orthorhombic CaMg₃Ag in Cmmm, orthorhombic / r²SCAN / unscreened Drude plasma frequency ħω_p: 5.33 eV / minimum principal-axis bare plasma energy ħω_p,min: 4.41 eV / ħω of the lowest plasmon: 9.61 eV / −Re(ε)/Im(ε) at a wavelength of 633 nm: 1.7 / solar-weighted absorptance of an optically thick sample: 21 % / daylight transmittance of a 10 nm film: 34 %
MgHf12In3 in P4/mmm / r²SCAN / unscreened Drude plasma frequency ħω_p: 2.72 eV / minimum principal-axis bare plasma energy ħω_p,min: 2.66 eV / ħω of the lowest plasmon: 14.36 eV / −Re(ε)/Im(ε) at a wavelength of 633 nm: 0.22 / solar-weighted absorptance of an optically thick sample: 38 % / daylight transmittance of a 10 nm film: 22 %
orthorhombic CaYbAgSi₃ in Fmmm, orthorhombic / r²SCAN / unscreened Drude plasma frequency ħω_p: 2.08 eV / minimum principal-axis bare plasma energy ħω_p,min: 1.50 eV / ħω of the lowest plasmon: 13.98 eV / solar-weighted absorptance of an optically thick sample: 56 % / daylight transmittance of a 10 nm film: 29 % / spectral width of the hyperbolic regime: 0.00 eV
monoclinic Au₄AlSn in C2/m, monoclinic / r²SCAN / unscreened Drude plasma frequency ħω_p: 6.64 eV / minimum principal-axis bare plasma energy ħω_p,min: 5.97 eV / ħω of the lowest plasmon: 10.36 eV / −Re(ε)/Im(ε) at a wavelength of 633 nm: 0.82 / solar-weighted absorptance of an optically thick sample: 25 % / daylight transmittance of a 10 nm film: 21 %